Task: estimate the HSE06@PBE result for the (11-20) surface of Zn2PI (P3m1) (8.1 Å film).
Answer: calculated Eg 2.83 eV

Task: estimate the GGA-PBE result for a (010) film of TiSi2 (about 8 Å thick).
Answer: calculated Eg 0.00 eV

Task: estimate the HSE06@PBE result for a (111)-oriented vacancy-ordered double perovskite Rb2SnBr6 surface (18.4 Å film).
Answer: calculated Eg 2.47 eV

When bulk PbO (β-PbO massicot, orthorhombic, Pbcm) is measured, the band gap is 2.7 eV.
Task: estimate the PBE+D3 result for an isolated sheet of orthorhombic PbO (2 layers).
Answer: calculated Eg 2.27 eV